Formula; System; Method; Remark; Result
additional Ar atom in a-WSi₂; in one cell, at the most stable site, with nearby atoms Si 2.72, Si 2.78, Si 2.86, Si 2.92, Si 3.05, Si 3.13, Si 3.37, W 3.37, Si 3.40, Si 3.42, Si 3.43, W 3.44, W 3.63, W 3.70, W 3.72, W 3.73, W 4.07, W 4.19 Å away, without zero-point energy; r2SCAN; "not checked against measurements; a site's energy may be too low, if the glass itself settled; a most stable site has a host atom moved to another place, and a lower one may have been missed; a learned potential made the glass"; minimum solution energy per Ar atom, referenced to gaseous Ar 3.76 eV
additional Cl atom in a-Al₆₀Ti₄₀; averaged over supercells, no ZPE correction; r2SCAN; "not checked against measurements; a site's energy may be too low, if the glass itself settled; a most stable site has a host atom moved to another place, and a lower one may have been missed; the glass itself settled at a site, which makes this unsure; a learned potential made the glass"; incorporation energy per atom at the most stable site (Cl₂ gas reference) -0.72 eV
additional N atom in a-Ti₃₅Si₂₂N₄₃; in one cell, at the most stable site, with nearby atoms Si 1.69, Ti 1.98, Ti 2.04, Ti 2.11 Å away, without zero-point energy; RPBE on rescaled r2SCAN geometries; "not checked against measurements; a learned potential made the glass"; incorporation energy per atom at the most stable site (N₂ gas reference) -1.05 eV
additional Ar atom in a-Ti₃₇Al₂₇C₃₆; in one cell, at the most stable site, with nearby atoms Ti 2.67, C 2.85, Al 2.89, Ti 2.89, Ti 3.12 Å away, without zero-point energy; r2SCAN; "not checked against measurements; the glass itself settled at a site, which makes this unsure; a most stable site has a host atom moved to another place, and a lower one may have been missed; a learned potential made the glass"; minimum solution energy per Ar atom, referenced to gaseous Ar 3.51 eV
additional F atom in a-W₆₄B₂₀N₁₆; not ZPE-corrected, lowest-energy site of one cell, surrounding W atoms at 2.12, 2.25 and 2.39 Å; PBEsol on rescaled r2SCAN geometries; "not checked against measurements; a site's energy may be too low, if the glass itself settled; a most stable site has a host atom moved to another place, and a lower one may have been missed; a learned potential made the glass"; incorporation energy per atom at the most stable site (F₂ gas reference) -3.17 eV
additional B atom in a-Ta₂N; in one cell, at the most stable site, with nearby atoms Ta 2.30, Ta 2.33, Ta 2.40, Ta 2.42, Ta 2.43, Ta 2.44, Ta 2.56, Ta 2.62 Å away, without zero-point energy; RPBE on rescaled r2SCAN geometries; "not checked against measurements; a site's energy may be too low, if the glass itself settled; a most stable site has a host atom moved to another place, and a lower one may have been missed; a learned potential made the glass"; solution energy per atom at the lowest-energy site, referenced to α-rhombohedral B -1.81 eV